clean TiN(100) vs. a-SiO2 with 4.1 OH/nm², initial uptake of MoCl5 after the inhibitor trimethoxy(phenyl)silane (100 Pa; a layer with a one-molecule gap in each cell wherever it stays), partial pressure of the precursor: 10 Pa
functional: transition-state theory on r²SCAN+rVV10 (no better than guessing on published processes)
remark: this method missed its lab check on sticking probabilities; first steps on ideal surfaces, not a film's selectivity; one patch of a glass that a learned potential made; the slab has a lower form; this approach missed its lab check on selectivity
log10 of the uptake rate on TiN(100) over that on SiO2 at 250 °C: 1.0
log10 of the uptake rate on TiN(100) over that on SiO2 at 400 °C: 1.8
log10 of the uptake rate on TiN(100) over that on SiO2 at 550 °C: 2.2